Calculated properties

r²SCAN run on gasparite-(La) (lanthanum orthoarsenate) finished: mass density = 5.53 g cm⁻³, decomposition energy (negative if stable) = -186 meV atom⁻¹, cohesive energy (E_coh) = 5.64 eV atom⁻¹
r²SCAN+rVV10 run on Hg2Zn2S3O12 in C2/c, NM calculation finished: mass density = 5.24 g cm⁻³, cohesive energy (E_coh) = 3.91 eV atom⁻¹
PBEsol run on CrLaF6 in R-3 finished: mass density = 5.45 g cm⁻³
PBEsol run on BaMg2Se3 in Cmc21 finished: mass density = 3.78 g cm⁻³
r²SCAN run on WTaN2 in P-6m2 finished: mass density = 15.58 g cm⁻³, decomposition energy (negative if stable) = 209 meV atom⁻¹, cohesive energy (E_coh) = 7.10 eV atom⁻¹, D(EF) = 0.41 per eV per atom
PBEsol run on BiAgK2 in Cmcm finished: mass density = 4.73 g cm⁻³
r²SCAN+rVV10 run on AgRb2Br3 in Pnma finished: mass density = 4.24 g cm⁻³, decomposition energy (negative if stable) = -11 meV atom⁻¹, cohesive energy (E_coh) = 3.03 eV atom⁻¹
r²SCAN run on GaLaSi in I41md finished: mass density = 5.83 g cm⁻³, decomposition energy (negative if stable) = -14 meV atom⁻¹, cohesive energy (E_coh) = 4.62 eV atom⁻¹, D(EF) = 0.27 per eV per atom
r²SCAN+rVV10 run on LiRbS in P4/nmm finished: mass density = 2.99 g cm⁻³, decomposition energy (negative if stable) = -42 meV atom⁻¹, cohesive energy (E_coh) = 3.25 eV atom⁻¹
r²SCAN+rVV10 run on HgKr3 in P63/mmc finished: mass density = 4.44 g cm⁻³, decomposition energy (negative if stable) = 117 meV atom⁻¹, cohesive energy (E_coh) = 0.17 eV atom⁻¹
r²SCAN run on D024 Pt3Hf in P63/mmc finished: mass density = 19.71 g cm⁻³, decomposition energy (negative if stable) = -148 meV atom⁻¹, cohesive energy (E_coh) = 7.00 eV atom⁻¹, D(EF) = 0.09 per eV per atom
r²SCAN run on monoclinic zirconium oxide finished: mass density = 5.78 g cm⁻³, decomposition energy (negative if stable) = -364 meV atom⁻¹, cohesive energy (E_coh) = 7.53 eV atom⁻¹ [experimental value: density 5.68 g/cm³ (α, monoclinic, 293 K), cohesive energy 7.562 eV per atom (monoclinic, 0 K)]
r²SCAN+rVV10 run on NaKTeO3 in R3c finished: mass density = 3.91 g cm⁻³, decomposition energy (negative if stable) = 49 meV atom⁻¹, cohesive energy (E_coh) = 3.81 eV atom⁻¹
r²SCAN run on MgWN2 in P63/mmc finished: mass density = 10.13 g cm⁻³, decomposition energy (negative if stable) = -198 meV atom⁻¹, cohesive energy (E_coh) = 5.89 eV atom⁻¹
r²SCAN+rVV10 run on Zn2PtTi in Fm-3m finished: mass density = 10.98 g cm⁻³, decomposition energy (negative if stable) = 80 meV atom⁻¹, cohesive energy (E_coh) = 4.12 eV atom⁻¹, D(EF) = 0.56 per eV per atom
r²SCAN run on Zr3GeO8 in I-42m finished: mass density = 5.97 g cm⁻³, decomposition energy (negative if stable) = 2 meV atom⁻¹, cohesive energy (E_coh) = 6.91 eV atom⁻¹